{"formula": "GeSb₂Te₄", "sg": "R3m, rhombohedral", "case": "nanosheet, 1 monolayer", "xc": "DFT (LDA)", "cleavage energy [J/m²]": 0.34}
{"formula": "C", "sg": "R3̄m, rhombohedral", "case": "nanosheet, 2 ML", "xc": "rev-vdW-DF2", "cleavage energy [J/m²]": 0.38}